Computed values

| Formula | Symmetry | System | Theory | Remark | Result |
|---|---|---|---|---|---|
| the gas-phase dissociative electron attachment e⁻ + 1,3-C4F6 → CF2CFCFCF + F⁻ | - | parent molecule: hexafluoro-1,3-butadiene | CCSD(T)//ωB97X-D3(BJ) | not checked against measurements | thermochemical threshold E_th(0 K) 2.12 eV |
| MoSi2-type PdTi2 | - | r2SCAN-optimized geometry | HSE06 | - | specific Sharvin conductance, (001) plane 0.540 ×10¹⁵ S/m²; specific Sharvin conductance, (100) plane 0.743 ×10¹⁵ S/m²; specific Sharvin conductance, (110) plane 0.731 ×10¹⁵ S/m²; specific Sharvin conductance, (101) plane 0.723 ×10¹⁵ S/m²; specific Sharvin conductance, (111) plane 0.725 ×10¹⁵ S/m² |
| α-Al2O3 | R-3c | P atom occupying an Al lattice site, μ_tot(q = +1) = 1 μB, μ_tot(q = 0) = 0 μB | DD-r²SCAN | one charge is never the lowest (negative U) | offset ΔQ of the potential energy curve minima for charge states +1 and 0 1.70 amu^½ Å; maximum atomic displacement between charge states +1 and 0 0.14 angstrom |
| interfacial Cl in the Ir(111)/Ti-TiN(111) coincidence interface (Ti-terminated TiN) | - | one impurity atom per 1.02 nm², near-coincidence match of 16:13 surface cells, in-plane rotation 13.9°, misfit accommodated by straining TiN 0.8% and 0.8% | r²SCAN | this method missed its lab check; an idealized interface, with no sites tried inside the TiN; the conductor would break within itself first | Rice-Wang change in work of separation per solute atom, solute on the Ir fracture surface (negative if embrittling) -4.64 eV; change in the Griffith work of interfacial separation due to the solute (solute on the Ir fracture surface) -0.73 J/m^2 |
| amorphous ZrO2 | - | one N2 molecule, at one cell's lowest site, centred 0.74 Å from the nearest atom of the undisturbed glass, closest contact N to Zr 2.43 Å | r²SCAN+rVV10 | not checked against measurements; a learned potential made the glass; bonds of the glass change; for the intact gas, which may also react with the glass | E(host + dissolved gas) − E(host) − E(free gas) 1.59 eV; solution-energy zero-point correction ΔE_ZPE 0.08 eV |
| monoclinic HfO2 | - | complex formed by an Al atom occupying a Hf lattice site and a N atom occupying an O lattice site, ground-state structure at each charge state q | HSE06 | not checked against measurements | V_rel (q = +3, E_F = VBM) 2.1 Å^3; ΔV_rel (q = +3, E_F = E_C) 2.3 Å^3 |
| abstraction GaF3(g) + CH3(g) → GaF2(g) + CH3F(g) | - | - | ωB97M-V//ωB97X-D3(BJ) | - | ratio of the Eckart tunneling-corrected to the uncorrected rate constant for the highest TS at 100 °C 1.7; ratio of the Eckart tunneling-corrected to the uncorrected rate constant for the highest TS at 200 °C 1.4; ratio of the Eckart tunneling-corrected to the uncorrected rate constant for the highest TS at 300 °C 1.3; ratio of the Eckart tunneling-corrected to the uncorrected rate constant for the highest TS at 400 °C 1.2 |
| wurtzite GaN | P63mc | interstitial N, charge +1, spin 1, about Cs symmetry, nucleus: Ga with 4 N at 1.92 to 1.95 Å, 4.56 Å from the atom with the most spin, mean of 2 alike | HSE06 | - | ⁶⁹Ga quadrupole coupling constant -7.16 MHz; η 0.24; atomic spin population (Voronoi partitioning) 0.003 electrons; PAW-sphere s spin population of the atom 0.001 electrons; PAW-sphere p spin population of the atom 0.002 electrons; d contribution to the site's PAW-sphere spin magnetisation 0.001 electrons |
| H_O (one H on an O site) in amorphous In-Ga-Zn oxide with In:Ga:Zn = 1:3:2 | - | q = +1, H–Ga = 1.69 Å, H–In = 1.98 Å, nearest O at 2.69 Å from H | r²SCAN | a learned potential made the glass; this method's wavenumbers just missed their lab check | frequency of the highest harmonic H mode 1514 cm⁻¹; net atomic charge of H from Bader analysis -0.48 e |
| C16 NiZr2 | I4/mcm | r2SCAN-optimized geometry | r²SCAN | - | average carrier speed at the Fermi level 2.85 ×10⁵ m/s |
| (-201) twin interface in beta-Ga2O3 | - | - | PBEsol | from thin grains and few k-points, so it can be tenths of an eV off | highest occupied level relative to the bulk valence band maximum 0.09 eV; energy of the lowest empty state relative to the bulk conduction-band edge -0.02 eV |
| Si27C18O45H54 supercell representing low-k OSG (SiCOH) with 2 terminal methyls per 3 Si | - | reaction Si-O + HCl → Si-Cl + H-O of one molecule with one Si-O bond, scissile bond 1.64 Å, one site picked for low product energy, Si reaction center bound to 3 O and 1 C, departing O bound to 2 Si at 140° from the scissile bond | transition-state theory on r²SCAN+rVV10 | not checked against measurements; the glass is a bond-switching model; rough, as the saddle's unstable mode wasn't resolved; no tunnelling or back reaction | base-10 logarithm of the ZPE-inclusive rate prefactor in s⁻¹ at 25 °C 10.9; log₁₀ of the elementary-step rate constant in s⁻¹ once the molecule has reached the bond, at 400 °C 2.3; log10 of the rate in s⁻¹, normalized per bond, at the equilibrium gas loading for 1 bar and 400 °C -3.1; base-10 logarithm of the ZPE-inclusive rate prefactor in s⁻¹ at 400 °C 11.4; log₁₀ of the elementary-step rate constant in s⁻¹ once the molecule has reached the bond, at 900 °C 6.3; log10 of the rate in s⁻¹, normalized per bond, at the equilibrium gas loading for 1 bar and 900 °C 0.5 |
| first transition state in the aqueous cleavage of the Si-N bond of Si(NH2)F2-N(SiH3)2 (a cluster model of silicon nitride) by water | - | 3 further explicit waters, in pure water, associative path; at this point: Si-O forms | B3LYP-D4/C-PCM | - | d(Si–N) for the bond to the leaving group 1.705 angstrom; absolute value of the imaginary frequency 65 cm⁻¹; bond-forming Si–O distance 2.579 angstrom; forming bond–leaving group bond angle 80 degrees |
| wurtzite GaN with Gd on 33.3% of the cation sites | - | stress-free, one quasi-random Ga32Gd16N48 cell, single domain | LDA | not checked against measurements | stiffness matrix element C11 229 GPa; stiffness matrix element C12 126 GPa; stiffness matrix element C13 121 GPa; stiffness matrix element C33 224 GPa; stiffness matrix element C44 57 GPa |
| gaseous W(CO)(N2) | - | name: carbonyl(dinitrogen)tungsten | r²SCAN-D4//ωB97X-D3(BJ) | not checked against measurements; a ground state's spin is unsure; an electronic state is unsure; lacks the spin-orbit correction; not a one-electron transition, so may not be a spectrum's first strong band | vertical electron affinity (VEA) 1.32 eV |
| bare RuAl (110) substrate | - | F atom (bonded to Al and Ru of the surface; one of 2 alike) of reacted F2 (split into 2 × F (on Al and Ru)), surface coverage 1.00 nm⁻² | r²SCAN ΔSCF on r²SCAN+rVV10 geometries | not checked against measurements; other products may be lower | ΔE_B(F 1s) vs. F bonded to F in F2(g), Φ of the adsorbate-free surface added -7.77 eV; F 1s XPS shift, initial-state part (ref. F bonded to F in F2 gas, Φ of adsorbate-free surface added) -3.15 eV; final-state effect on the fluorine 1s core-level shift from fluorine bonded to another F atom in an isolated F2 molecule after vacuum-level alignment with the adsorbate-free surface's work function -4.62 eV |
| clean Si0.75Ge0.25(001)-(2×1) strained to Si (−1.0%) | - | reaction AsH3(g) → AsH2* + H* (dissociative adsorption; AsH2 goes to the Si atom and H to the Ge atom) at the two atoms of one dimer (bare Si and bare Ge), surface cell area 2.36 nm² | rev-vdW-DF2//r²SCAN+rVV10 | not checked against measurements; one random arrangement of the alloy | reactant adsorption energy (negative if bound) -0.83 eV; energy of the product relative to the separated reactants -1.71 eV |
| amorphous In-Ga-Zn-O (In:Ga:Zn = 1:1:4) | - | O atom (bonded to 3 In and 1 Zn at 1.99 to 2.23 Å), melt-quench model no. 1, without defects | r²SCAN with semicore states | such values missed their lab check; a learned potential made the glass | oxygen-17 quadrupolar coupling C_Q -2.04 MHz |
| an isolated pair of neutral Si and Hg atoms | - | lowest electronic state found, spin-unrestricted | scalar-relativistic r²SCAN | - | expectation value of S² at a separation of 1.2 Å 2.01; expectation value of S² at a separation of 1.3 Å 2.01; expectation value of S² at a separation of 1.4 Å 2.02; expectation value of S² at a separation of 1.5 Å 2.02; expectation value of S² at a separation of 1.6 Å 2.02; expectation value of S² at a separation of 1.8 Å 2.02 |
| BH2I → BH2 + I (gas phase) | - | - | ωB97M-V//ωB97X-D3(BJ) | not checked against measurements | dissociation energy at 0 K 3.67 eV |
| Ta2AlC | P63/mmc | Cu migration by the vacancy mechanism, on Al's site, paired with a vacancy of Al | r²SCAN | not checked against measurements; activation energies built on it missed their lab check | E_m in the (001) plane 0.67 eV; highest saddle-point energy for solute jumps, relative to the most stable solute–vacancy pair 0.56 eV |
| a single Rh adatom on two layers of pseudomorphic Co on Rh(111) | - | - | transition-state theory on r²SCAN+rVV10 | not checked against measurements; it's partly embedded in the top layer; the added element's arrangement is assumed; the prefactor is assumed, and may be tenfold off | surface exchange rate per path for the adatom at 25 °C 12000 s⁻¹; surface exchange rate per path for the adatom at 100 °C 860000 s⁻¹; surface exchange rate per path for the adatom at 250 °C 1.2e+08 s⁻¹; surface exchange rate per path for the adatom at 400 °C 2e+09 s⁻¹ |
| a-InGaZnO4 (low density, 5.24 g/cc) | - | Zn atom (neighbours O at 1.94, 1.96 and 1.97 Å; nearest metal Ga at 2.81 Å; 2.0 Å from the defect) at an O vacancy (charge +1; the missing O was bonded to 1 In, 1 Ga and 1 Zn; nearest metals Ga at 1.5 Å, Zn at 2.0 Å, In at 2.4 Å, Zn at 3.0 Å and In at 3.6 Å) | r²SCAN | not checked against measurements; a learned potential made the glass; the isotropic part lacks core polarization; this form is never the stable one in HSE06 | A_iso(⁶⁷Zn) 121 MHz; ⁶⁷Zn hyperfine coupling A_xx (smallest-magnitude principal value) 110 MHz; principal ⁶⁷Zn hyperfine coupling constant of intermediate magnitude 119 MHz; ⁶⁷Zn hyperfine coupling A_zz (largest-magnitude principal value) 136 MHz |
| 4-layer stack of BN in Ab Bc Ab Ba stacking | - | bottom-up stacking notation, uppercase anions | r²SCAN+rVV10 | not checked against measurements | proportion of the conduction-band-edge state localised in layer 1 from the bottom 8 %; proportion of the conduction-band-edge state localised in layer 2 from the bottom 48 %; proportion of the conduction-band-edge state localised in layer 3 from the bottom 34 %; proportion of the conduction-band-edge state localised in layer 4 from the bottom 11 % |
| beta-Si3N4 | - | Ge atom occupying a Si lattice site, charge -1, spin 1/2, about Cs symmetry, nucleus: N with 3 Si at 1.74 Å, 3.0 Å from the atom with the most spin | DD-PBE0 on HSE06 geometries | this charge is never the stable one | isotropic hyperfine parameter A_iso of ¹⁴N 4.28 MHz; ¹⁴N anisotropic hyperfine constant b (A∥ = a + 2b) 0.89 MHz; ¹⁴N quadrupole coupling constant e²qQ/h -2.32 MHz; atomic spin population (Voronoi partitioning) 0.036 electrons |
| Si(100)-(2×1), with one H on each dimer atom | - | etch step Cl(g) → Cl (on its neighbour Si), with none of the surface's bonds parted (the first reaction of Cl• near the Si-Si back bond of (*Si)2SiCl2; once the site has reacted with 1 HCl), 1.18 nm² cell | HSE06-D3(BJ)//r²SCAN+rVV10 | this method missed its lab check on barriers; a barrierless path may exist; another bond may react more easily; its electronic state is in doubt; semilocal DFT tends to lower or remove radicals' barriers; the etchant has already bound at the start; the saddle may be that of another motion; without the halogen atom's spin-orbit coupling | apparent activation barrier relative to the separated reactants -1.07 eV |
| perovskite CaTiO3 with 3 Sn for Ti in 8 formula units | - | one quasi-random cell, stress-free, space group P1 | LDA | not checked against measurements | calculated bandgap energy 2.53 eV |
| bare (111) facet of bixbyite-structured In2O3 | - | ligand transfer O* + SF4 → O-SF3* + F*, which hands F to a top In atom (originally bonded to 5 O), surface unit cell of 1.78 nm² | r²SCAN+rVV10 | other bonds change too; the ligand ends on another atom | F-In distance in the product between the atoms that were meant to bond 3.81 Å; length of the S–O bond formed in the reaction, in the product geometry 1.49 angstrom |
| a regular O atom near the interface of amorphous SiO2 on β-Ga2O3(-201) | - | 1.3 Å into the amorphous SiO2 from interface 2, total charge +1, reaction: among the atoms of O-H, a step that breaks Ga-O, Ga-O and O-H and forms O-H | HISS | one path at one site in one model; a more direct path may be much lower; the products have a lower arrangement; not checked against measurements | reverse barrier 0.20 eV |
| the reaction AlH2(iPr-amd)* → AlH2* + iPr-amd* on Al/Co-terminated CoAl(110) | - | iPr-amd: N,N'-diisopropylacetamidinate | rev-vdW-DF2 | this method puts whole depositions too far uphill | reaction energy at infinite separation of the adsorbed species 1.14 eV |
| elementary step AlH(acac)* → AlH* + acac* over the Mo(110) slab | - | acac: acetylacetonate | RPBE//rev-vdW-DF2 | DFT didn't follow the whole path | E_a from the adsorbed reactant 0.62 eV |
| gas-phase reaction InCl2(OMe) → InHCl2 + HCHO | - | - | CCSD(T)//PBE0-D3(BJ) | not checked against measurements | reaction enthalpy ΔH_r at T = 298 K 92.0 kJ mol⁻¹ |